[HSE06] Pt2Ni2AgRu3 (I4mm): density of states N(E) averaged over approximately EF ± 0.2 eV = 0.905 states/eV per atom
[HSE06] Pd5Ag2Te (I4mm), under uniaxial strain of -1.2% in the [001] direction: density of states N(E) averaged over approximately EF ± 0.2 eV = 0.255 states/eV per atom, E_strain = 0.639 meV per atom, applied uniaxial stress (σ > 0 for tension) = -1.136 GPa
[r²SCAN] CaIr2In2 (I4/mmm), under uniaxial strain of +3% in the [001] direction: density of states N(E) averaged over approximately EF ± 0.2 eV = 0.436 states/eV per atom, E_strain = 5.062 meV per atom, applied uniaxial stress (σ > 0 for tension) = 2.552 GPa
[PBEsol] LaLuPBi (R3m): density of states N(E) averaged over approximately EF ± 0.2 eV = 0.255 states/eV per atom, ⟨vF⟩ = 5.401 10⁵ m/s
[HSE06+D3(BJ)] V3Se4Te2 (P3m1): density of states N(E) averaged over approximately EF ± 0.2 eV = 0.111 states/eV per atom, spin polarization near the Fermi level = -14.00 %, largest local spin magnetic moment μ_spin = 1.413 μB
[rMS-RPBEl] Cr3NiSi4 (R3): density of states N(E) averaged over approximately EF ± 0.2 eV = 0.681 states/eV per atom
[PBEsol] IrSn8 (P-62m): density of states N(E) averaged over approximately EF ± 0.2 eV = 0.487 states/eV per atom
[MS-PBEl] LaAu3Al2 (P6/mmm): density of states N(E) averaged over approximately EF ± 0.2 eV = 0.479 states/eV per atom
[PBEsol] CrTi3C2N2 (P-6m2): density of states N(E) averaged over approximately EF ± 0.2 eV = 0.607 states/eV per atom, spin polarization near the Fermi level = 20.98 %, largest local spin magnetic moment μ_spin = 0.327 μB
[r²SCAN] RuSn2 (I4/mcm), -2.4% strain along the [100] axis, no transverse cell relaxation: density of states N(E) averaged over approximately EF ± 0.2 eV = 0.550 states/eV per atom, E_strain = 8.641 meV per atom, applied uniaxial stress (σ > 0 for tension) = -5.902 GPa
[r²SCAN+D3(BJ)-ATM+SOC] Rh7Zn (Fm-3m): density of states N(E) averaged over approximately EF ± 0.2 eV = 0.945 states/eV per atom
[LDA] PuIr3B2 (P6/mmm), +0.8% isotropic strain within the (0001) plane: density of states N(E) averaged over approximately EF ± 0.2 eV = 1.190 states/eV per atom, spin polarization near the Fermi level = 91.39 %, largest local spin magnetic moment μ_spin = 4.797 μB
[r²SCAN] WIrO4 (Cmmm), +0.5% isotropic strain within the (100) plane: density of states N(E) averaged over approximately EF ± 0.2 eV = 0.238 states/eV per atom, E_strain = 0.919 meV per atom, half-trace of the in-plane stress tensor (compression negative) = 3.012 GPa
[r²SCAN+rVV10] Ta2V4FeIr (Pm), under uniaxial strain of +1% in the [010] direction: density of states N(E) averaged over approximately EF ± 0.2 eV = 0.632 states/eV per atom
[LDA] Co3Mo2Al (P4/mmm), in the Ti3Mo2Al lattice: density of states N(E) averaged over approximately EF ± 0.2 eV = 1.541 states/eV per atom, spin polarization near the Fermi level = -38.82 %, largest local spin magnetic moment μ_spin = 1.475 μB
[PBEsol] V3Nb7 (C2/m): density of states N(E) averaged over approximately EF ± 0.2 eV = 1.582 states/eV per atom, Voigt–Reuss–Hill shear modulus = 28.23 GPa, Young's modulus (Voigt–Reuss–Hill average) = 80.52 GPa, Poisson's ratio (Hill) = 0.426, polycrystalline P-wave velocity = 5.172 km s⁻¹, shear sound speed (polycrystalline) = 1.853 km s⁻¹